| Compound | Space group | Case | Functional | Density of states within about 0.2 eV of the Fermi level [states/eV per atom] |
|---|---|---|---|---|
| hexagonal WMoO$_2$S$_2$ | P$\bar{6}$m2 | +1% biaxial strain parallel to (0001) | PBE | 0.126 |